Calculated properties

[r²SCAN + SOC] AgCaSrSb (space group F-43m): spin-orbit-induced spin splitting in the valence band = 12 meV, valence-band spin-splitting coefficient α = 0.99 eV Å, spin-splitting energy ΔE (CB) = 0.00 meV